DFT results

Crystal & Space group & System & Method & Result \\
\hline
CuBSe2 & C2/m & As substituting for Se (4-fold site), 1 in 16 & LAK & density of states within about 0.4 eV of the Fermi energy 0.196 states/eV per atom \\
tetragonal Fe$_{4}$P$_{2}$Zr & P4$_{2}$/mnm & - & GGA-PBEsol & density of states within about 0.4 eV of the Fermi energy 1.095 states/eV per atom; spin polarisation near the Fermi level -2.87 %; largest atomic spin magnetic moment 0.284 μ_B \\